Simulation summary

compound & symmetry & case & functional & remark & result \\
\hline
TaNb6WC4 & P3m1 & at 4 GPa & DFT (PBEsol) & - & density of states within about 0.4 eV of the Fermi level 0.445 states/eV per atom \\
Sr2CoWO6 & Fm-3m & -0.8% biaxial strain in the (001) plane & DFT (PBEsol) & - & magnetic moment 0.30 μB per atom \\
Sr$_{2}$Au$_{2}$TiSe$_{5}$ & C2/m & - & optPBE-vdW & doubtful: it includes the strain energy of another functional's geometry & formation energy -1.10 eV per atom \\
MnSb$_{4}$Se$_{7}$ & C2/m & UUD spin structure & DFT (PBEsol) & doubtful & energy relative to the parallel start -10.71 meV per Mn atom \\
La2BiTe & Cmme & +1.5% biaxial strain in the (001) plane, other dimensions held & BEEF-vdW & - & density of states within about 0.4 eV of the Fermi level 0.799 states/eV per atom \\
Li7NbO6 & R3 & +1% biaxial strain in the (11-20) plane & MACE-MPA-0 (machine-learned potential) & - & energy relative to the unstrained cell 1.055 meV/atom; mean in-plane stress, positive in tension 1.747 GPa \\
MnSnCl$_{6}$ & P312 & cell parameters taken from MgSnCl$_{6}$ & DFT (PBEsol) & - & bulk modulus 36 GPa \\
CeNiAlGa$_{3}$ & Cmcm & - & MACE-MPA-0 (machine-learned potential) & - & formation energy -0.54 eV per atom \\
TaAg$_{6}$Sb & P4/mmm & - & HSE06 hybrid DFT & doubtful: it relaxed to a cell whose proportions differ from the given one's by over 8% & volume 18.5 Å³ per atom \\
FeCuSn & Cmcm & - & DFT (PBEsol) & - & volume 14.3 Å³ per atom \\
Mg4La4BiAs3O2 & Amm2 & - & optPBE-vdW & - & volume 21.8 Å³ per atom \\
TaNbN & P4/nmm & - & HSE06 hybrid DFT & - & density of states within about 0.2 eV of the Fermi level 0.410 states/eV per atom \\
AgCu3 & C2/m & +1.2% biaxial strain in the (001) plane & HSE06 hybrid DFT & - & density of states within about 0.2 eV of the Fermi level 0.226 states/eV per atom; mean Fermi velocity 13.54 10⁵ m/s \\
Mg3HfRh8 & P3m1 & - & vdW-DF & doubtful: it includes the strain energy of another functional's geometry & formation energy -0.39 eV per atom \\
Ti$_{2}$CoAl$_{5}$ & P4/mmm & - & TASK & doubtful: the run may have ended in a false, metastable or unconverged electronic or spin state & density of states within about 0.2 eV of the Fermi level 0.444 states/eV per atom; spin polarisation near the Fermi level -33.24 %; largest spin moment on one atom 1.384 μB \\
cation-ordered rock-salt Li$_{3}$NbO$_{4}$ & - & - & r2SCAN meta-GGA & - & median energy of the optical transitions 8.944 eV \\